Ir₄Bi₃SbP₄ (space group P1, No. 1) was studied in DFT-PBEsol (remark: doubtful: the gap is so narrow that the bands may be inverted), where its hole effective mass m_h* harmonically averaged over directions equals 0.389 mₑ.
Within PET-OMat-S (machine-learned potential), Mg₂ZnSi (space group Amm2, No. 38) (remark: without LO-TO splitting) is found to have an ω_max(Γ) of 308 cm^-1.
AgBS2 (space group P21) was studied in AK13 (remark: doubtful), where its hole effective mass m_h* harmonically averaged over directions equals 1.663 mₑ.
Within DFT-r2SCAN, Sc₂AlN₃ (space group I4/mmm, No. 139) (ε_biax = -1% in the (001) plane) is found to have an energy difference ΔE with respect to the unstrained lattice of 3.074 meV/atom and a mean in-plane normal stress in the tension-positive convention of -4.489 GPa.
ZrSeTe (space group C2/m, No. 12) was studied in DFT-HSE06 (remark: doubtful: it includes the strain energy of another functional's geometry), where its ΔE_f equals -1.31 eV atom⁻¹.
Within MS2, BaMgAl3 (space group F222) is found to have an average volume per atom of 24.7 Å^3/atom.
CuAl₃As₂Se₂ (space group P4̄m2, No. 115) was studied in DFT-r2SCAN, where its calculated direct band gap equals 1.392 eV.
Within r2SCAN-L, Sn₃Se₄Te₂ (space group P3̄m1, No. 164) ([112̄0] axis strained uniaxially by -1.6%) is found to have a density of states within about 0.2 eV of the Fermi energy of 0.177 states/eV per atom.
Within DFT-r2SCAN, Ga₃Al₂AsSb₄ (space group Imm2, No. 44) ([010] axis strained uniaxially by -0.75%) is found to have an energy difference ΔE with respect to the unstrained lattice of 0.452 meV/atom and a stress along the uniaxial loading direction (positive for tension) of -0.700 GPa.
strontium orthostannate (Sr₂SnO₄) (space group Cmce, No. 64) (ε_biax = -2% in the (100) plane) was studied in MACE-MPA-0+D3(BJ) (machine-learned potential), where its average volume per atom equals 14.7 Å^3/atom.
Within MACE-MPA-0 (machine-learned potential), In₅AlAs₂Sb₄ (space group P3m1, No. 156) is found to have a second-order elastic constant C44 of 15.28 GPa, a Poisson's ratio (Hill) of 0.314, a Vickers hardness H_V from an empirical formula of 2.785 GPa, a longitudinal sound speed in the polycrystalline material of 3.603 km s⁻¹, an aggregate shear-wave velocity V_S of 1.877 km s⁻¹ and an elastic-constant Debye temperature T_D of 195.5 K.
Mg₂CdHgSe₄ (space group I4̄, No. 82) was studied in MACE-MPA-0 (machine-learned potential), where its Voigt–Reuss–Hill shear modulus equals 15.32 GPa, its E_VRH equals 40.86 GPa, its largest normal-mode wavenumber at the simulation cell's Brillouin-zone center equals 253.6 cm^-1, its ΔH_mix relative to MgHgSe₂ (I4̄2d) and MgCdSe₂ (I4̄2d) equals 0.259 meV/atom, its Poisson's ratio (Hill) equals 0.334 and its longitudinal sound speed in the polycrystalline material equals 3.546 km s⁻¹.